DFT results

Q: What does HSE06@PBE give for GeSi2O6 in C222 (+0.5% axial strain in the [100] direction) (remark: doubtful: the step to a band edge, which was taken from another method's bands, may not hold here)?
A: The theoretical band gap is 6.69 eV.

Task: estimate the GGA-PBEsol result for CdZnTe2 in P3m1.
Answer: volume 30.7 Å³/atom

Task: estimate the GGA-PBE result for Hf2CoNi3Si4 in C222 (under biaxial strain of -2.25% in the (100) plane).
Answer: volume 13.3 Å³/atom

Q: What does GGA-PBEsol give for InGa3Al2As6 in P3m1 (under biaxial strain of -0.5% in the (11-20) plane)?
A: The theoretical band gap is 0.27 eV.

Q: What does r²SCAN give for hexagonal lanthanum chloride (at p = 8 GPa)?
A: The volume is 22.8 Å³/atom.

Q: What does GGA-PBEsol give for Pd2B in I4/mcm?
A: The density of states within about 0.2 eV of the Fermi level is 0.399 states/eV per atom.

Q: What does revPBE give for Ba2CaOsO6 in Fm-3m?
A: The net magnetic moment is 0.20 μB/atom.

Q: What does PET-OMat-S (machine-learned potential) give for copper pyrovanadate in C2/m?
A: The lowest optical phonon at the zone centre (negative if imaginary) is 35.48 cm⁻¹.